Simulation summary

[HSE06] InGaZnO4 quenched into the amorphous state at 3 K ps⁻¹, O vacancy holding one H (charge 0; as H on metal; the missing O was bonded to 1 In, 1 Ga and 1 Zn; nearest metals Zn at 1.7 Å, In at 2.0 Å, Ga at 2.4 Å, Ga at 3.4 Å and Ga at 3.6 Å) (remark: not checked against measurements; a learned potential made the glass): ΔE vs. the mean of the q+1 and q−1 charge states (state q never stable if ΔE > 0) = 0.82 eV
[DD-PBE0 on HSE06 geometries] m-HfO2, point defect W_Hf, charge +1, spin 1/2, about C1 symmetry, nucleus: Hf with 7 O at 2.03 to 2.23 Å, 3.92 Å from the atom with the most spin: net spin within the atom's Voronoi cell = 0.004 electrons
[transition-state theory on HSE06-D3(BJ)//r2SCAN+rVV10] methylated amorphous SiO2 as a model for SiOCH, with 2.8 Si–CH3 nm⁻² and 1.4 OH nm⁻², reaction [C8H18O3P]* + Ru(tmm)(CO)3 → [C8H18O3P]Ru(tmm)(CO)2* + CO (Ru(tmm)(CO)3 = tricarbonyl(trimethylenemethane)ruthenium) at a full inhibitor layer of octylphosphonic acid (bound by OctPO3H2 + OH* → PC8H18O3* + H2O; 0.7 per nm²), 1.45 nm² cell, gas at 10 Pa (remark: not checked against measurements; an unconfirmed saddle; one patch of a glass that a learned potential made; the slab may have a lower form; with estimated vibrations): Arrhenius E_a of the reaction from the adsorbed state at 250 °C = 2.02 eV, decadic logarithm of the rate coefficient in s⁻¹ for reaction out of the adsorbed state at 250 °C = -6.3, common logarithm of the rate coefficient for the reverse process (per second) at 250 °C = 8.5, log10 of the reaction probability per impingement at T = 250 °C = -18.1
[rev-vdW-DF2] SiF4 adsorbed on bare Mo(110), coverage 0.89 per nm², intact (remark: at best metastable, as a reacted form is lower in r2SCAN+rVV10): length of the shortest adsorbate-to-surface F-Mo bond = 2.20 Å
[r2SCAN+rVV10] clean ruthenium (0001) surface, reaction CoCp(CO)2 → Co(C5H5)(CO)* + CO* (CoCp(CO)2 = dicarbonyl(cyclopentadienyl)cobalt) at a full inhibitor layer of aniline (bound by aniline → C6H6N* + ½ H2; 1.9 per nm²), less one molecule per cell,, 1.57 nm² cell (remark: not checked against measurements): ΔE_TS (vs. separated reactants) = -3.42 eV, activation energy E_a referenced to the adsorbed state = 0.59 eV, reaction energy before product desorption, relative to the separated reactants = -4.32 eV
[PBEsol] CdPtCa in Pnma, r2SCAN structure, axes b < a < c: mean Fermi velocity v_F = 6.87 ×10⁵ m/s
[rev-vdW-DF2//r2SCAN+rVV10] strained Si(001)-2x1:Cl (−3.0% in-plane, negative for compression), reaction H2(g) + Cl* → H* + HCl(g) (exchange with a surface group; the two bonds swap partners) at a surface Si atom, 2.22 nm² cell (remark: not checked against measurements): E_ads before reaction (negative = bound) = -0.04 eV, reaction energy ΔE, separated reactants → separated products = 0.73 eV, E_rxn with the gaseous product still adsorbed, relative to the separated reactants = 0.56 eV, desorption energy of the gaseous product = 0.16 eV